compound & case & theory & remark & result \\
\hline
amorphous InGaZnO4 (cooled at 270 K/ps) & nearest metal to an H on metal at interstitial H (charge -1) & HSE06 on r²SCAN geometries & such values missed their lab check; a learned potential made the glass; some sites include a lasting rearrangement of the glass; most sites probably have a lower form & arithmetic mean of the unsigned ⁷¹Ga quadrupole couplings C_Q (eQV_zz/h) at 12 such gallium sites 19.0 MHz; lowest gallium-71 quadrupolar coupling magnitude C_Q across 12 sites where the atom is gallium 6.3 MHz; maximum magnitude of C_Q(⁷¹Ga) over 12 such Ga sites 36.6 MHz; site-to-site variation (1σ) in the magnitude of the ⁷¹Ga nuclear quadrupole coupling constant C_Q among 12 gallium sites 10.6 MHz; size of the quadrupole coupling C_Q of ⁷¹Ga (mean over the 5 sites where it's bonded to 3 O and 1 H) 26.5 MHz; size of the quadrupole coupling C_Q of ⁷¹Ga (mean over the 7 sites where it's bonded to 4 O and 1 H) 13.7 MHz \\
α-cristobalite SiO2(101) with 4.9 single silanols per nm² & C atom (in C12H14Hf; bonded to 3 C and Hf; one of 2 alike) of the adsorbed product of the step O-Hf(MeCp)2(OMe)* + H → O-Hf(MeCp)2* + MeOH (earlier: Hf(MeCp)2Me(OMe) binds at O-H and loses Me as CH4), coverage 0.61 per nm² & r²SCAN ΔSCF on r²SCAN+rVV10 geometries & its lab check passed, but had no case like this; the product may have lower forms & BE(C 1s) relative to E$_{vac}$ of the surface prior to adsorption (single-line experimental calibration) 290.00 eV \\